{"compound": "Ca2Pt2Ge", "space_group": "Fdd2", "system": "(100) surface, 9.7 Å film", "method": "HSE", "theoretical E_gap [eV]": 0.00}
{"compound": "VMo2TaS8", "space_group": "P3m1, #156", "system": "neutral S vacancy defect (site 6 of 8), 36-atom cell", "method": "r2SCAN+D3(BJ)", "electronic DOS in a window of about ±0.4 eV centered on the Fermi energy [states/eV per atom]": 0.229, "highest spin moment of any atom [μB]": 0.973}
{"compound": "ordered Mg0.5Zn0.5S", "space_group": "Pmn21, #31", "method": "r²SCAN", "a-axis length [angstrom]": 3.906, "unit-cell parameter b [angstrom]": 6.811, "lattice constant c [angstrom]": 6.344}
{"compound": "YSc4N5 (100)", "space_group": "C2/m, #12", "system": "18.6 Å film", "method": "r²SCAN", "mean distance to the closest neighbouring atom [angstrom]": 2.175, "film thickness (nucleus to nucleus) [angstrom]": 17.29, "shortest interatomic distance [angstrom]": 2.015}
{"compound": "ordered In0.6Al0.4As", "space_group": "C2/m, #12", "method": "GGA-PBEsol", "formation energy per atom [eV per atom]": -0.12}
{"compound": "CaRuBN", "space_group": "P4/nmm, #129", "system": "Ir dopant on a Ru site, 25% Ir", "method": "r2SCAN+rVV10", "electronic DOS in a window of about ±0.4 eV centered on the Fermi energy [states/eV per atom]": 0.419}
{"compound": "ordered Zr0.5Ti0.5TeSe", "space_group": "P2/m, #10", "method": "r2SCAN+D3(BJ)", "calculated density [g/cm3]": 5.769, "mean distance to the closest neighbouring atom [angstrom]": 2.657, "a-axis length [angstrom]": 6.530, "unit-cell parameter b [angstrom]": 3.772, "lattice constant c [angstrom]": 12.91, "lattice parameter β (conventional cell) [degrees]": 90.06}
{"compound": "YCoF5", "space_group": "C2/c, #15", "system": "neutral antisite Co on the Y sublattice, 28-atom cell", "method": "r2SCAN+rVV10", "net spin magnetization integrated over the cell [μB]": 16, "highest spin moment of any atom [μB]": 2.885}
{"compound": "Hf2Pt2AlSb", "space_group": "I-42d", "method": "r2SCAN+D3(BJ)", "directionally averaged hole effective mass (harmonic mean) [m_e]": 0.534}
{"compound": "ordered Hf0.25Zr0.25Ti0.5N (110)", "space_group": "P4mm, #99", "system": "6.6 Å film", "method": "DFT-LDA", "electronic DOS in a window of about ±0.2 eV centered on the Fermi energy [states/eV per atom]": 0.352}
{"compound": "Ta4WRu3", "space_group": "I4/mmm, #139", "system": "neutral Ta vacancy defect, 32-atom cell, from the pure elements", "method": "HSE", "remark": "doubtful: it includes the strain energy of another functional's geometry", "formation energy E_f [eV]": 1.89}
{"compound": "FeB (100)", "space_group": "Cmcm, #63", "system": "4.2 Å film", "method": "GGA-PBEsol", "vacuum work function [eV]": 4.81, "measured": "FeB (Pnma): work function = 3.6 eV"}
{"compound": "CaLa2As2 (100)", "space_group": "P4/mbm, #127", "system": "8.0 Å film", "method": "r2SCAN+D3(BJ)", "surface energy [J/m^2]": 1.49}
{"compound": "LuBiO3", "space_group": "Cc, #9", "method": "r²SCAN", "theoretical largest Eg near the Fermi energy [eV]": 3.236, "theoretical energy gap between occupied and unoccupied states [eV]": 3.236}
{"compound": "Hf4Cu4Ge2Si2Bi3Sb", "space_group": "Fmm2, #42", "method": "PET-OMat-S (machine-learned potential)", "vt (polycrystal) [km s⁻¹]": 1.766, "Debye temperature (elastic) [K]": 219.9}
{"compound": "La2Rh4AgAs3", "space_group": "C222, #21", "system": "Pt dopant on a Rh site (site 2 of 3), 1 in 12", "method": "optB88-vdW", "remark": "doubtful: it includes the strain energy of another functional's geometry", "substitution energy E_sub [eV]": 0.38}
{"compound": "Hf3Zr4CN6", "space_group": "P1, #1", "system": "neutral Zr vacancy defect (site 1 of 4), 28-atom cell", "method": "OFR2", "electronic DOS in a window of about ±0.4 eV centered on the Fermi energy [states/eV per atom]": 0.258}
{"compound": "Sr5Au4Ge (110)", "space_group": "P4/mmm, #123", "system": "10.6 Å film", "method": "HSE", "vacuum work function [eV]": 2.68}
{"compound": "AgCuFe2O4", "space_group": "P-6m2", "system": "neutral Cu-on-Fe antisite, 32-atom cell, from the pure elements", "method": "HSE", "remark": "doubtful: it includes the strain energy of another functional's geometry", "formation energy E_f [eV]": 3.53}
{"compound": "ZrW4Mo5", "space_group": "P4/mmm, #123", "method": "r²SCAN", "electronic DOS in a window of about ±0.2 eV centered on the Fermi energy [states/eV per atom]": 0.514}
{"compound": "ordered Sc0.1Ga0.1Al0.8N", "space_group": "C2/m, #12", "method": "HSE", "average distance from Ga to its 6 nearest neighbors [angstrom]": 2.077, "average distance from Sc to its 6 nearest neighbors [angstrom]": 2.136}
{"compound": "Sr2SbBr (101)", "space_group": "I41/amd, #141", "system": "11.6 Å film", "method": "r2SCAN+D4+SOC", "ionisation energy [eV]": 2.99}
{"compound": "Cs2TlSb (100)", "space_group": "Imm2, #44", "system": "13.8 Å film", "method": "HISS+SOC", "ionisation energy [eV]": 2.26}
{"compound": "NaTbSe2", "space_group": "R-3m", "system": "(11-20) surface, 8.2 Å film", "method": "GGA-PBEsol", "ionisation energy [eV]": 4.25}